DFT results

The (110) face of potassium fluoride (KF) (Pm3̄m) (9.0 Å film) was studied in LAK (remark: doubtful: it includes the strain energy of another functional's geometry), where its specific surface energy equals 0.45 J m-2.